Calculated properties

formula & symmetry & method & remark & result \\
\hline
P63/mmc Al5C3N(0001) on Fd-3m Ge(100) & - & r2SCAN+rVV10 with HSE06 band edges & - & hole barrier from Al$_{5}$C$_{3}$N into Ge -1.59 eV; electron barrier from Ge into Al$_{5}$C$_{3}$N 0.0448 eV \\
Im-3m V(100) on Fm-3m MgO(100) & - & r2SCAN+rVV10 & this method failed a lab check: work of separation & work of separation per unit area 2.51 J/m^2 \\
zinc silicon nitride (100) (Pna2$_{1}$)/strontium oxide (100) (Fm$\bar{3}$m), coincidence cell 2 & - & r2SCAN+rVV10 & - & work of separation per unit area 1.64 J/m^2; shortest nearest-neighbor distance across the interface 1.65 angstrom; interfacial dipole 2.82 eV \\
I-42d CuAlS2(101) on Fm-3m HfO2(111), fit 2 & - & r2SCAN+rVV10 & - & work of separation per unit area 1.09 J/m^2; shortest nearest-neighbor distance across the interface 1.73 angstrom; interfacial dipole 1.67 eV \\
barium zincate (0001) (P3$_{1}$21)/arsenic telluride (100) (C2/m) & - & r2SCAN+rVV10 & - & work of separation per unit area 0.497 J/m^2; shortest nearest-neighbor distance across the interface 1.82 angstrom; interfacial dipole -1.37 eV \\
Ta(110) on Sr-ended SrZrO3(101) (orthorhombic perovskite structure) & - & r2SCAN+rVV10 & - & separation between the metal and substrate slabs 2.42 angstrom \\
SrSn(010) (Cmcm)/rhodium monotelluride (10$\bar{1}$0) (P6$_{3}$/mmc) & - & r2SCAN+rVV10 & - & work of separation per unit area 1.05 J/m^2; shortest nearest-neighbor distance across the interface 3.13 angstrom; interfacial contact potential -2.67 eV \\
ordered ZnTe$_{0.5}$Se$_{0.5}$ & R3m, rhombohedral & HSE06 & - & minimum vertical separation between the two lowest conduction bands near the CBM (HSE06, up to 5 eV) 1.74 eV \\
Im-3m Ta(100) on R-3c Fe2O3(01-12) & - & r2SCAN+rVV10 & - & shortest nearest-neighbor distance across the interface 2.06 angstrom; interfacial dipole -0.613 eV \\
Cu$_{2}$Al$_{3}$ & P$\bar{3}$m1, trigonal & r2SCAN+rVV10 & - & work of adhesion W$_{ad}$ on MgO(001) (r2SCAN+rVV10) 1.19 J/m^2 \\
bilayer with ZrSSe on top of hafnium disulfide & - & r2SCAN+rVV10 & - & E$_{b}$ 13.8 meV/Å^2; separation between the two sheets 3.35 angstrom; interfacial dipole 0.0172 eV \\
Fe$_{2}$Ni$_{3}$ & C2/m, monoclinic & r2SCAN & - & atomic volume 11.1 Å^3/atom \\
titanium carbide (100) (Fm$\bar{3}$m)/magnesium stannide (110) (Fm$\bar{3}$m) & - & r2SCAN+rVV10 & - & shortest nearest-neighbor distance across the interface 2.15 angstrom; interfacial dipole 0.977 eV \\
lithium fluoride (100) (Fm$\bar{3}$m)/KYS$_{2}$(10$\bar{1}$4) (R$\bar{3}$m) & - & r2SCAN+rVV10 & - & work of separation per unit area 0.442 J/m^2; shortest nearest-neighbor distance across the interface 2.40 angstrom; interfacial dipole -0.755 eV \\
magnesium germanium arsenide (001) (I$\bar{4}$2d) on a titanium nickel tin (100) (F$\bar{4}$3m) substrate & - & r2SCAN+rVV10 with HSE06 band edges & - & hole barrier from MgGeAs$_{2}$ into TiNiSn 0.400 eV; electron barrier from TiNiSn into MgGeAs$_{2}$ 1.32 eV \\
sodium(100) (Im$\bar{3}$m)/Gd$_{2}$BiO$_{2}$(001) (I4/mmm) & - & r2SCAN+rVV10 & - & work of separation per unit area 1.43 J/m^2; shortest nearest-neighbor distance across the interface 3.21 angstrom; interfacial contact potential -2.46 eV \\